Simulation summary

## 3-layer WSe2 with AbA BcB AbA stacking, sites lettered from the bottom, anions in capitals, doped by two symmetric gates, carriers at 300 K, atoms held fixed
rev-vdW-DF2 with spin-orbit coupling results
remark: not checked against measurements; rough if the carriers fill a light pocket
EF − E_VBM at a hole doping of 3×10¹³ cm⁻²: -36 meV
EF − E_VBM at a hole doping of 1×10¹³ cm⁻²: 9 meV
EF − E_VBM at a hole doping of 0.3×10¹³ cm⁻²: 38 meV
Fermi level relative to the conduction band minimum at an electron density of 0.3×10¹³ cm⁻²: -44 meV
Fermi level relative to the conduction band minimum at an electron density of 1×10¹³ cm⁻²: -7 meV
Fermi level relative to the conduction band minimum at an electron density of 3×10¹³ cm⁻²: 37 meV